Relaxed structures from a DFT study of these cases:
- a Ge dangling bond (backed by two Si and one Ge) with added F near the interface of SiO2 on relaxed Si0.75Ge0.25(001)
- a Ge dangling bond (backed by two Si and one Ge) near the interface of SiO2 on relaxed Si0.75Ge0.25(001)

They can include metastable forms and reference structures, such as a clean host or a free molecule. Learned potentials proposed many of the starting structures, and made any amorphous part.

A periodic cell (FGe24H4O72Si112, net moment 1 μB), relaxed in r2SCAN:
213
Lattice="10.9898 0 0 0 10.9898 0 0.0872 0.6446 30.3031" pbc="T T T"
H 2.713 8.329 0.026
O 10.603 5.25 0.128
O 10.896 0.367 0.28
O 5.263 9.115 0.417
O 3.485 10.944 0.368
Ge 6.583 1.199 0.533
Ge 1.705 7.306 0.532
Si 4.665 4.685 0.678
Si 6.545 6.247 0.697
Si 0.933 1.53 0.82
Si 9.846 10.186 0.757
Si 9.481 4.354 0.886
Si 5.749 8.213 1.704
Si 2.711 0.39 1.785
Si 5.561 2.895 1.92
Si 2.848 5.67 1.86
Si 0.083 8.488 1.903
Si 8.183 0.191 2.027
Si 10.798 2.954 2.18
Si 8.174 5.65 2.247
Si 4.188 7.067 3.2
Si 1.513 9.813 3.214
Si 4.122 1.595 3.252
Si 1.42 4.32 3.253
Si 9.662 7.139 3.303
Si 6.921 9.651 3.254
Si 6.891 4.142 3.447
Si 9.499 1.532 3.464
Ge 0.043 0.128 4.649
Si 2.774 2.953 4.643
Si 2.832 8.415 4.587
Ge 5.478 11.085 4.584
Ge 5.48 5.636 4.671
Ge 0.021 5.68 4.652
Si 8.315 8.441 4.711
Si 8.234 2.889 4.851
Ge 1.436 7.083 6.039
Si 4.136 9.72 6.016
Ge 6.841 1.476 6.117
Ge 1.413 1.569 6.054
Si 4.103 4.284 6.083
Si 9.627 4.299 6.086
Ge 6.926 7.034 6.07
Si 9.658 9.779 6.104
Si 11 2.941 7.431
Si 2.779 5.68 7.439
Si 5.522 8.431 7.426
Si 2.778 11.079 7.364
Si 5.467 2.909 7.453
Si 8.281 5.649 7.468
Si 0.027 8.412 7.461
Si 8.288 11.136 7.472
Si 4.124 1.441 8.703
Si 1.363 4.33 8.75
Si 9.644 1.564 8.799
Si 6.904 4.255 8.805
Si 4.141 7.073 8.788
Si 9.625 7.053 8.819
Si 1.42 9.773 8.801
Si 6.912 9.774 8.811
Si 2.372 2.524 9.747
Ge 5.556 5.715 10.15
Si 8.31 2.938 10.175
Ge 10.998 5.655 10.188
Si 2.812 8.439 10.177
Si 8.267 8.432 10.167
Ge 10.972 11.108 10.178
Ge 5.535 11.18 10.184
F 3.666 3.289 10.979
Ge 1.346 1.52 11.612
Ge 6.949 1.612 11.619
Si 9.637 4.277 11.598
Ge 1.443 7.04 11.575
Ge 6.928 7.092 11.599
Si 9.595 9.749 11.556
Si 4.169 9.795 11.572
Si 4.42 4.536 11.847
Si 8.303 5.676 12.947
Si 10.985 8.408 12.89
Si 2.864 11.207 12.929
Si 0.042 2.975 12.999
Si 2.778 5.673 13.041
Si 5.507 8.445 12.978
Si 8.33 11.163 12.963
Si 5.695 3.056 13.098
Si 1.399 9.802 14.135
Si 4.262 1.637 14.293
Si 9.668 1.604 14.335
Si 9.677 7 14.293
Si 4.104 7.091 14.35
Si 6.973 9.76 14.29
Si 1.446 4.274 14.438
Si 6.982 4.457 14.464
Si 8.346 8.391 15.647
Si 2.658 8.457 15.586
Ge 0.091 11.148 15.63
Si 8.358 3.034 15.693
Ge 5.68 11.198 15.651
Si 2.836 2.847 15.756
Ge 0.075 5.732 15.825
Ge 5.487 5.839 15.823
Ge 3.761 10.181 16.722
Si 2.015 0.842 16.849
Si 10.126 9.352 16.847
Si 7.117 1.596 17.009
Si 0.892 7.719 16.974
Si 4.212 4.254 17.093
Ge 9.806 4.143 17.24
Si 6.912 7.27 17.161
H 10.831 3.104 17.707
O 8.351 0.955 17.913
O 7.562 6.135 18.124
O 3.279 5.086 18.205
O 6.337 8.414 18.202
H 3.96 9.781 18.172
Si 5.476 2.639 18.281
O 9.733 9.767 18.402
O 1.84 0.696 18.513
O 1.121 7.625 18.625
O 4.341 1.527 18.708
Si 8.755 5.439 18.96
Si 8.844 10.94 19.075
O 0.873 5.143 19.331
Si 2.892 1.528 19.428
O 2.221 2.977 19.396
Si 2.36 4.552 19.431
O 9.766 6.616 19.47
O 6.119 3.154 19.677
Si 0.379 6.645 19.679
Si 6.47 9.077 19.675
O 7.491 10.321 19.711
O 9.732 0.725 20.201
O 5.014 9.602 20.191
O 8.087 4.761 20.28
Si 6.633 4.223 20.755
O 5.539 5.409 20.844
O 6.995 7.999 20.781
O 3.124 1.078 20.949
O 2.971 4.924 20.87
O 3.802 7.389 20.88
O 0.779 6.963 21.205
Si 4.117 5.898 21.417
Si 4.195 8.869 21.392
Si 10.257 11.302 21.683
O 2.867 9.657 21.837
O 9.929 9.727 21.823
O 0.849 0.476 21.972
Si 2.435 11.2 22.118
O 6.77 3.456 22.159
Si 6.736 8.038 22.386
O 5.261 8.694 22.625
O 9.432 1.128 22.803
Si 0.448 6.67 22.756
O 4.052 5.862 23.025
O 6.852 6.539 22.952
O 10.946 5.171 23.123
O 10.122 7.507 23.131
Si 9.441 8.946 23.142
O 7.832 8.925 23.158
O 2.993 0.593 23.58
O 1.76 7.015 23.647
Si 6.353 3.095 23.673
O 4.995 2.241 23.753
Si 9.065 1.841 24.205
O 7.497 2.155 24.287
O 9.914 3.186 24.318
Si 3.105 6.336 24.253
Si 10.049 4.772 24.419
Si 7.053 5.875 24.414
O 6.216 4.489 24.494
O 8.612 5.502 24.54
O 9.936 9.619 24.486
Si 3.933 1.393 24.627
O 2.768 5.038 25.137
O 3.905 7.404 25.164
O 3.003 2.445 25.419
O 9.393 0.941 25.497
O 6.508 6.945 25.512
O 4.651 11.429 25.733
O 10.841 5.152 25.768
Si 10.089 10.516 25.781
O 0.688 10.689 26.009
Si 3.143 3.863 26.164
Si 5.141 7.518 26.211
O 5.242 9.06 26.695
O 4.603 4.051 26.828
Si 4.497 10.462 27.04
O 9.418 9.806 27.074
O 2.917 10.227 27.296
O 2.16 3.885 27.419
Si 10.571 5.099 27.352
Si 1.448 10.849 27.425
O 4.872 6.589 27.509
O 9.073 5.62 27.693
O 1.403 1.412 27.811
O 10.713 3.576 27.938
Si 5.136 5.055 27.976
O 0.658 6.117 28.027
O 6.702 4.683 28.101
Si 1.186 2.934 28.26
O 5.062 11.098 28.436
Si 10.049 9.515 28.533
O 0.619 9.995 28.521
Si 7.942 5.409 28.825
O 10.075 7.966 28.941
O 4.42 4.878 29.417
Si 0.294 6.957 29.369
O 7.369 6.792 29.493
H 7.379 2.374 29.601
O 9.225 10.317 29.664
O 1.54 3.03 29.826
O 8.552 4.459 30.005
Si 5.05 11.218 30.076

A periodic cell (FGe24H4O72Si112, net moment 1 μB), relaxed in r2SCAN:
213
Lattice="10.9898 0 0 0 10.9898 0 0.0872 0.6446 30.3031" pbc="T T T"
H 2.722 8.357 0.019
O 10.648 5.237 0.11
O 10.903 0.383 0.299
O 5.285 9.137 0.416
O 3.498 10.962 0.365
Ge 6.593 1.22 0.526
Ge 1.721 7.326 0.525
Si 4.681 4.717 0.695
Si 6.565 6.276 0.711
Si 0.943 1.549 0.823
Si 9.853 10.202 0.772
Si 9.507 4.371 0.875
Si 5.759 8.247 1.716
Si 2.729 0.416 1.782
Si 5.58 2.917 1.923
Si 2.864 5.712 1.878
Si 0.102 8.499 1.905
Si 8.185 0.219 2.034
Si 10.813 2.978 2.188
Si 8.212 5.674 2.24
Si 4.2 7.122 3.215
Si 1.526 9.839 3.2
Si 4.13 1.629 3.255
Si 1.437 4.349 3.258
Si 9.682 7.159 3.315
Si 6.928 9.684 3.27
Si 6.919 4.171 3.435
Si 9.507 1.557 3.463
Ge 0.043 0.131 4.633
Ge 5.489 0.139 4.608
Si 2.853 8.492 4.615
Si 2.784 2.984 4.659
Ge 0.049 5.71 4.676
Ge 5.498 5.668 4.654
Si 8.323 8.464 4.721
Si 8.248 2.918 4.861
Ge 1.382 1.57 6.044
Ge 1.448 7.158 6.037
Ge 6.864 1.507 6.138
Si 4.133 4.343 6.09
Si 9.635 4.336 6.101
Ge 6.928 7.057 6.065
Si 4.146 9.803 6.076
Si 9.668 9.8 6.102
Si 2.809 5.806 7.441
Si 5.54 8.461 7.439
Si 2.798 0.183 7.457
Si 5.508 2.946 7.483
Si 10.933 2.94 7.454
Si 8.29 5.689 7.48
Si 0.039 8.458 7.48
Si 8.302 11.144 7.484
F 2.67 3.108 7.626
Si 1.61 4.135 8.642
Si 9.628 1.563 8.829
Si 6.94 4.278 8.815
Si 9.683 7.039 8.813
Si 4.176 7.117 8.811
Si 1.452 9.793 8.825
Si 6.948 9.762 8.805
Si 4.158 1.561 8.859
Ge 0.084 5.572 10.131
Si 8.31 2.938 10.207
Ge 5.514 5.661 10.172
Si 2.82 8.443 10.213
Si 8.304 8.418 10.181
Ge 5.564 11.145 10.206
Ge 0.057 11.178 10.206
Si 2.831 2.932 10.309
Ge 6.958 1.578 11.629
Si 4.175 4.303 11.63
Si 9.676 4.27 11.591
Ge 1.444 6.993 11.562
Ge 6.923 7.053 11.586
Si 4.188 9.778 11.599
Si 9.647 9.773 11.554
Ge 1.449 1.58 11.673
Si 8.297 5.644 12.94
Si 10.985 8.377 12.888
Si 0.041 2.965 13.035
Si 5.574 3 12.992
Si 2.792 5.616 13.011
Si 5.516 8.409 12.992
Si 8.345 11.145 12.981
Si 2.872 11.158 12.98
Si 1.395 9.751 14.152
Si 4.264 1.59 14.316
Si 4.097 7.04 14.332
Si 9.667 6.972 14.287
Si 6.983 9.731 14.296
Si 9.666 1.581 14.351
Si 1.45 4.265 14.447
Si 6.904 4.398 14.377
Si 2.66 8.405 15.589
Ge 0.091 11.122 15.64
Si 8.3 3.009 15.653
Si 8.35 8.363 15.656
Ge 5.689 11.161 15.671
Si 2.834 2.819 15.762
Ge 0.069 5.717 15.825
Ge 5.482 5.798 15.805
Ge 3.759 10.138 16.722
Si 2.019 0.81 16.853
Si 10.127 9.329 16.859
Si 7.114 1.572 17.017
Si 0.888 7.692 16.981
Si 4.208 4.228 17.093
Ge 9.756 4.131 17.199
Si 6.897 7.243 17.153
H 10.767 3.073 17.658
O 8.363 0.954 17.918
O 7.531 6.115 18.133
O 3.273 5.068 18.199
O 6.32 8.393 18.19
H 3.946 9.742 18.175
Si 5.47 2.615 18.285
O 9.73 9.752 18.411
O 1.842 0.665 18.517
O 1.117 7.595 18.632
O 4.342 1.494 18.705
Si 8.736 5.414 18.947
Si 8.839 10.928 19.077
O 0.861 5.108 19.322
Si 2.894 1.503 19.427
O 2.227 2.954 19.389
Si 2.354 4.529 19.423
O 9.754 6.585 19.453
O 6.099 3.131 19.688
Si 0.366 6.609 19.674
Si 6.458 9.06 19.662
O 7.477 10.307 19.693
O 9.719 0.707 20.214
O 5.005 9.587 20.184
O 8.078 4.734 20.272
Si 6.622 4.209 20.752
O 5.53 5.398 20.837
O 6.988 7.987 20.771
O 2.961 4.911 20.862
O 3.789 7.378 20.873
O 3.126 1.064 20.952
O 0.759 6.927 21.201
Si 4.107 5.887 21.408
Si 4.186 8.856 21.387
Si 10.253 11.293 21.694
O 2.862 9.647 21.842
O 9.933 9.718 21.843
O 0.846 0.472 21.972
Si 2.431 11.191 22.121
O 6.766 3.455 22.162
Si 6.729 8.025 22.376
O 5.255 8.678 22.617
O 9.433 1.124 22.814
Si 0.431 6.643 22.753
O 6.848 6.527 22.945
O 4.043 5.853 23.017
O 10.923 5.145 23.12
O 10.108 7.487 23.13
O 7.823 8.913 23.15
Si 9.433 8.927 23.15
O 2.984 0.589 23.585
O 1.744 6.988 23.642
O 4.986 2.236 23.744
Si 6.343 3.092 23.673
Si 9.054 1.83 24.218
Si 3.098 6.326 24.245
O 7.488 2.155 24.29
O 9.909 3.17 24.357
Si 10.034 4.759 24.425
Si 7.037 5.867 24.411
O 6.195 4.484 24.495
O 8.593 5.483 24.545
O 9.914 9.583 24.509
Si 3.929 1.39 24.625
O 2.78 5.031 25.138
O 3.89 7.406 25.15
O 3.009 2.439 25.431
O 9.364 0.915 25.503
O 6.492 6.944 25.504
O 4.658 11.427 25.726
O 10.832 5.169 25.763
Si 10.07 10.496 25.791
O 0.67 10.681 26.012
Si 3.147 3.86 26.172
Si 5.124 7.52 26.2
O 5.223 9.06 26.691
O 4.599 4.046 26.856
Si 4.492 10.47 27.037
O 9.409 9.796 27.095
Si 10.567 5.13 27.347
O 2.909 10.26 27.297
O 2.149 3.893 27.415
Si 1.432 10.863 27.424
O 4.854 6.593 27.499
O 9.072 5.658 27.693
O 1.359 1.427 27.802
O 10.703 3.612 27.946
Si 5.132 5.069 27.986
O 0.661 6.154 28.004
O 6.702 4.712 28.108
Si 1.169 2.951 28.257
O 5.068 11.103 28.43
O 0.617 10.004 28.528
Si 10.049 9.522 28.552
Si 7.943 5.442 28.826
O 10.078 7.977 28.979
O 4.426 4.913 29.435
Si 0.314 6.97 29.365
O 7.368 6.823 29.497
H 7.396 2.399 29.6
O 9.229 10.334 29.68
O 1.537 3.041 29.82
O 8.56 4.492 30.003
Si 5.062 11.236 30.069

A periodic cell (FGe24H4O72Si112, net moment 1 μB), relaxed in r2SCAN:
213
Lattice="10.9898 0 0 0 10.9898 0 0.0872 0.6446 30.3031" pbc="T T T"
H 2.724 8.34 0.022
O 10.63 5.246 0.12
O 10.908 0.374 0.292
O 5.279 9.115 0.415
O 3.499 10.946 0.365
Ge 6.599 1.2 0.532
Ge 1.718 7.315 0.528
Si 4.679 4.693 0.685
Si 6.562 6.252 0.7
Si 0.95 1.54 0.815
Si 9.858 10.193 0.765
Si 9.5 4.358 0.873
Si 5.764 8.222 1.71
Si 2.731 0.398 1.783
Si 5.581 2.9 1.925
Si 2.863 5.688 1.869
Si 0.099 8.494 1.91
Si 8.196 0.201 2.04
Si 10.817 2.967 2.179
Si 8.198 5.656 2.242
Si 4.199 7.094 3.208
Si 1.528 9.83 3.211
Si 4.139 1.6 3.252
Si 1.433 4.333 3.253
Si 9.674 7.143 3.302
Si 6.936 9.656 3.258
Si 6.914 4.153 3.444
Si 9.523 1.547 3.463
Ge 5.505 0.11 4.596
Si 2.791 2.962 4.644
Si 2.848 8.454 4.611
Ge 0.063 0.138 4.667
Ge 5.484 5.644 4.67
Ge 0.045 5.703 4.663
Si 8.322 8.441 4.722
Si 8.262 2.902 4.861
Ge 1.46 7.108 6.042
Si 4.155 9.765 6.045
Ge 6.874 1.484 6.117
Ge 1.435 1.579 6.069
Si 4.115 4.285 6.077
Si 9.659 4.316 6.093
Ge 6.93 7.031 6.073
Si 9.673 9.78 6.105
Si 5.524 8.431 7.448
Si 2.799 11.113 7.437
Si 5.487 2.888 7.47
Si 10.995 2.933 7.454
Si 2.758 5.677 7.456
Si 8.299 5.655 7.489
Si 0.043 8.427 7.475
Si 8.306 11.13 7.483
Si 4.15 1.461 8.803
Si 9.653 1.55 8.813
Si 1.333 4.308 8.79
Si 6.924 4.263 8.811
Si 4.153 7.067 8.798
Si 9.636 7.07 8.818
Si 1.428 9.78 8.822
Si 6.931 9.761 8.805
F 4.003 4.144 8.929
Si 2.939 3.089 10.045
Si 8.317 2.931 10.191
Ge 5.544 5.686 10.226
Ge 10.968 5.65 10.208
Si 2.816 8.43 10.199
Si 8.3 8.455 10.191
Ge 5.548 11.125 10.211
Ge 0.087 11.205 10.23
Ge 1.548 1.7 11.54
Ge 6.942 1.588 11.617
Si 9.636 4.261 11.624
Ge 1.439 7.018 11.585
Ge 6.942 7.093 11.604
Si 4.166 9.774 11.603
Si 9.653 9.803 11.551
Si 4.167 4.314 11.662
Si 10.982 8.402 12.897
Si 2.848 11.208 12.936
Si 0.073 2.955 13
Si 5.564 3.007 13.006
Si 2.783 5.62 13.032
Si 8.287 5.66 12.963
Si 5.512 8.425 13.004
Si 8.337 11.16 12.977
Si 1.391 9.795 14.135
Si 4.254 1.589 14.313
Si 9.672 1.603 14.331
Si 9.668 6.987 14.296
Si 4.086 7.059 14.337
Si 6.976 9.751 14.301
Si 6.891 4.412 14.387
Si 1.432 4.271 14.45
Si 8.304 3.025 15.647
Si 2.65 8.438 15.576
Ge 0.084 11.142 15.636
Si 8.344 8.378 15.657
Ge 5.681 11.174 15.678
Si 2.829 2.831 15.759
Ge 0.066 5.73 15.833
Ge 5.47 5.815 15.814
Ge 3.751 10.155 16.729
Si 2.012 0.827 16.854
Si 10.123 9.345 16.854
Si 7.113 1.588 17.012
Si 0.886 7.711 16.977
Si 4.2 4.24 17.094
Ge 9.752 4.145 17.203
Si 6.893 7.257 17.156
H 10.763 3.089 17.666
O 8.357 0.97 17.92
O 7.527 6.131 18.139
O 3.266 5.074 18.205
O 6.317 8.408 18.193
H 3.931 9.749 18.181
Si 5.469 2.63 18.282
O 9.729 9.769 18.407
O 1.836 0.682 18.52
O 1.116 7.612 18.629
O 4.338 1.514 18.71
Si 8.734 5.43 18.949
Si 8.838 10.942 19.075
O 0.857 5.125 19.328
Si 2.889 1.516 19.43
O 2.217 2.965 19.405
Si 2.348 4.54 19.43
O 9.753 6.603 19.454
O 6.108 3.141 19.683
Si 0.365 6.628 19.672
Si 6.459 9.074 19.665
O 7.479 10.319 19.697
O 9.721 0.719 20.212
O 5.007 9.6 20.19
O 8.08 4.75 20.277
Si 6.626 4.215 20.752
O 5.531 5.4 20.84
O 6.989 7.998 20.772
O 2.957 4.923 20.868
O 3.796 7.385 20.872
O 3.123 1.068 20.952
O 0.76 6.948 21.2
Si 4.109 5.894 21.408
Si 4.189 8.863 21.388
Si 10.252 11.297 21.689
O 2.86 9.649 21.841
O 9.93 9.721 21.834
O 0.845 0.473 21.978
Si 2.43 11.192 22.119
O 6.77 3.454 22.16
Si 6.73 8.032 22.377
O 5.255 8.683 22.621
O 9.431 1.123 22.813
Si 0.435 6.657 22.75
O 6.853 6.533 22.944
O 4.049 5.863 23.018
O 10.93 5.158 23.117
O 10.113 7.497 23.136
Si 9.433 8.936 23.145
O 7.824 8.918 23.153
O 2.99 0.585 23.584
O 1.748 6.998 23.642
O 4.992 2.235 23.748
Si 6.348 3.092 23.671
Si 9.06 1.836 24.214
Si 3.1 6.33 24.245
O 7.494 2.159 24.293
O 9.915 3.177 24.34
Si 10.04 4.766 24.419
Si 7.043 5.87 24.408
O 6.201 4.486 24.491
O 8.6 5.489 24.545
O 9.919 9.602 24.498
Si 3.933 1.387 24.623
O 2.777 5.029 25.131
O 3.891 7.402 25.16
O 3.008 2.436 25.425
O 9.381 0.931 25.505
O 6.497 6.942 25.505
O 4.658 11.425 25.729
O 10.838 5.163 25.762
Si 10.079 10.506 25.785
O 0.679 10.678 26.01
Si 3.148 3.858 26.162
Si 5.13 7.515 26.203
O 5.231 9.055 26.694
O 4.602 4.044 26.841
Si 4.497 10.463 27.037
O 9.414 9.803 27.087
Si 10.573 5.117 27.345
O 2.915 10.247 27.3
O 2.155 3.889 27.41
Si 1.44 10.855 27.422
O 4.865 6.587 27.503
O 9.076 5.642 27.689
O 1.376 1.419 27.802
O 10.711 3.599 27.943
Si 5.137 5.058 27.977
O 0.662 6.139 28.013
O 6.705 4.693 28.102
Si 1.18 2.943 28.252
O 5.072 11.095 28.433
Si 10.052 9.52 28.543
O 0.621 9.999 28.526
Si 7.946 5.423 28.818
O 10.078 7.974 28.963
O 4.429 4.889 29.426
Si 0.307 6.965 29.365
O 7.372 6.803 29.491
H 7.399 2.379 29.604
O 9.232 10.327 29.675
O 1.547 3.033 29.817
O 8.562 4.473 29.998
Si 5.064 11.218 30.071

A periodic cell (FGe24H4O72Si112, charge +1), relaxed in r2SCAN:
213
Lattice="10.9898 0 0 0 10.9898 0 0.0872 0.6446 30.3031" pbc="T T T"
H 2.719 8.329 0.029
O 10.613 5.248 0.136
O 10.894 0.36 0.286
O 5.263 9.115 0.417
O 3.485 10.94 0.367
Ge 6.582 1.195 0.522
Ge 1.707 7.302 0.518
Si 4.666 4.681 0.674
Si 6.546 6.244 0.692
Si 9.843 10.177 0.747
Si 0.93 1.526 0.815
Si 9.484 4.351 0.879
Si 5.748 8.21 1.697
Si 2.71 0.385 1.778
Si 5.567 2.89 1.916
Si 2.847 5.668 1.851
Si 0.083 8.477 1.891
Si 8.178 0.185 2.016
Si 10.793 2.948 2.179
Si 8.176 5.646 2.243
Si 4.123 1.591 3.244
Si 1.419 4.316 3.242
Si 4.186 7.062 3.193
Si 6.921 9.648 3.248
Si 1.51 9.802 3.204
Si 9.663 7.133 3.297
Si 6.895 4.14 3.446
Si 9.489 1.526 3.456
Ge 0.028 0.111 4.63
Si 2.774 2.949 4.632
Ge 0.026 5.676 4.646
Si 2.829 8.407 4.584
Ge 5.479 11.085 4.575
Ge 5.48 5.633 4.662
Si 8.313 8.434 4.703
Si 8.233 2.882 4.856
Ge 1.403 1.553 6.02
Ge 1.436 7.075 6.041
Si 4.143 9.715 6.005
Ge 6.833 1.471 6.12
Si 4.104 4.278 6.072
Si 9.636 4.299 6.085
Ge 6.926 7.026 6.063
Si 9.653 9.77 6.096
Si 2.755 11.053 7.334
Si 10.989 2.911 7.412
Si 2.789 5.666 7.438
Si 5.523 8.424 7.424
Si 5.454 2.911 7.455
Si 8.278 5.643 7.469
Si 11.009 8.402 7.453
Si 8.282 11.127 7.464
Si 4.09 1.422 8.677
Si 1.352 4.312 8.738
Si 9.627 1.556 8.793
Si 6.899 4.253 8.811
Si 9.624 7.048 8.816
Si 4.141 7.071 8.79
Si 1.414 9.755 8.793
Si 6.904 9.776 8.807
Si 2.492 2.631 9.866
Si 8.307 2.936 10.177
Ge 10.99 5.641 10.194
Ge 5.593 5.756 10.162
Si 2.81 8.437 10.177
Si 8.286 8.455 10.168
Ge 10.983 11.119 10.163
Ge 5.511 11.176 10.186
F 3.735 3.382 10.863
Ge 1.357 1.533 11.614
Ge 6.94 1.611 11.612
Si 9.629 4.272 11.605
Ge 1.437 7.039 11.57
Ge 6.96 7.123 11.616
Si 4.164 9.786 11.577
Si 9.616 9.774 11.562
Si 4.468 4.607 11.89
Si 10.99 8.413 12.896
Si 2.872 11.204 12.933
Si 0.038 2.983 13.008
Si 8.309 5.681 12.958
Si 5.513 8.453 12.989
Si 8.33 11.173 12.968
Si 5.693 3.053 13.103
Si 2.766 5.68 13.052
Si 1.4 9.808 14.142
Si 4.258 1.639 14.299
Si 9.666 1.608 14.345
Si 9.683 7.006 14.303
Si 6.978 9.767 14.299
Si 4.111 7.096 14.358
Si 1.445 4.273 14.452
Si 6.982 4.463 14.471
Si 2.662 8.465 15.591
Ge 0.09 11.151 15.639
Si 8.361 3.043 15.703
Si 8.348 8.394 15.655
Ge 5.686 11.207 15.656
Si 2.839 2.848 15.765
Ge 0.078 5.738 15.837
Ge 5.488 5.839 15.834
Ge 3.769 10.187 16.726
Si 2.017 0.844 16.855
Si 10.126 9.355 16.858
Si 7.121 1.602 17.02
Si 0.896 7.725 16.984
Si 4.214 4.255 17.104
Si 6.914 7.273 17.171
Ge 9.809 4.149 17.253
H 10.838 3.103 17.693
O 8.361 0.954 17.905
O 7.568 6.13 18.118
O 3.274 5.096 18.197
O 6.337 8.414 18.205
H 3.975 9.785 18.173
Si 5.478 2.639 18.297
O 9.731 9.769 18.407
O 1.843 0.694 18.512
O 1.126 7.631 18.63
O 4.342 1.527 18.713
Si 8.756 5.448 18.974
Si 8.842 10.944 19.081
O 0.871 5.15 19.323
Si 2.889 1.532 19.434
O 2.221 2.982 19.372
Si 2.358 4.557 19.428
O 9.769 6.627 19.465
O 6.131 3.157 19.682
Si 0.382 6.65 19.686
Si 6.466 9.081 19.683
O 7.48 10.33 19.7
O 9.729 0.73 20.203
O 5.007 9.6 20.187
O 8.088 4.769 20.288
Si 6.633 4.229 20.767
O 5.536 5.411 20.84
O 6.998 8.007 20.786
O 2.973 4.921 20.864
O 3.798 7.388 20.879
O 3.11 1.089 20.954
O 0.783 6.961 21.209
Si 4.115 5.899 21.419
Si 4.189 8.869 21.394
Si 10.247 11.3 21.688
O 2.86 9.661 21.829
O 9.914 9.725 21.814
O 0.839 0.472 21.975
Si 2.425 11.2 22.122
O 6.768 3.46 22.166
Si 6.733 8.04 22.394
O 5.257 8.696 22.624
O 9.417 1.123 22.804
Si 0.445 6.667 22.762
O 4.045 5.859 23.024
O 6.846 6.539 22.952
O 10.942 5.166 23.119
O 10.115 7.503 23.125
Si 9.438 8.944 23.14
O 7.829 8.924 23.169
O 2.988 0.59 23.582
Si 6.346 3.096 23.681
O 1.756 7.012 23.653
O 4.988 2.241 23.753
Si 9.057 1.837 24.209
O 7.491 2.16 24.296
O 9.916 3.177 24.319
Si 3.102 6.332 24.256
Si 10.045 4.763 24.414
Si 7.049 5.872 24.415
O 6.205 4.492 24.497
O 8.607 5.491 24.535
O 9.952 9.621 24.476
Si 3.928 1.39 24.627
O 2.767 5.033 25.138
O 3.905 7.398 25.165
O 2.997 2.437 25.424
O 9.381 0.932 25.499
O 6.51 6.943 25.516
O 4.649 11.423 25.73
O 10.838 5.148 25.764
Si 10.089 10.512 25.776
O 0.685 10.696 26.013
Si 3.14 3.857 26.164
Si 5.141 7.513 26.212
O 5.24 9.054 26.698
O 4.6 4.042 26.831
Si 4.494 10.457 27.034
O 9.42 9.791 27.066
Si 10.569 5.093 27.345
O 2.915 10.225 27.301
O 2.158 3.883 27.422
Si 1.446 10.847 27.428
O 4.873 6.583 27.511
O 9.073 5.619 27.692
O 1.402 1.406 27.828
O 10.71 3.573 27.939
Si 5.134 5.049 27.972
O 0.656 6.112 28.024
O 6.7 4.676 28.106
Si 1.183 2.932 28.259
O 5.062 11.095 28.432
Si 10.047 9.507 28.525
O 0.617 9.987 28.523
Si 7.942 5.405 28.819
O 10.071 7.961 28.95
O 4.421 4.873 29.419
Si 0.291 6.95 29.363
O 7.37 6.787 29.494
H 7.384 2.377 29.599
O 9.222 10.312 29.658
O 1.532 3.035 29.83
O 8.553 4.458 30.004
Si 5.048 11.215 30.066
